PBEsol with a finer k-mesh on r2SCAN+rVV10 geometries predicts that an MFM capacitor at V = 0 (film: Pca21 Hf0.5Zr0.5O2 (001), both electrodes: TiN (111) with Ti termination) (8 cation planes thick, ordered alloy, rock-salt TiN strained to fit the film, abrupt single-domain model, polarization counted from cubic fluorite, with 1/2 O added and 1/2 H added for each outermost cation at its top interface, polarized away from the top interface) (remark: not checked against measurements; the film became distorted at an interface; the reference film became distorted at an interface; includes any change in the interface's reconstruction) has an energy of OH addition to the stoichiometric interface with respect to O2 and H2 at 0 K, uncorrected of -5.56 eV per OH added.